Simulation summary

formula	symmetry	case	functional	result	expt.
chalcopyrite copper gallium telluride	I-42d	iron incorporated on the copper sublattice, 1/8 substitution	HSE06	theoretical largest E_g near the Fermi energy 1.116 eV; theoretical HOMO-LUMO energy gap ΔE_HL 1.116 eV; cell spin magnetic moment 3 μ_B; maximum local spin moment 2.902 μ_B	undoped CuGaTe2 (chalcopyrite, I-42d): band gap = 1.23 eV
Cu2In2Sb	C2/m	(100) surface, 8.6 Å film	TASK	electron work function 3.91 eV	-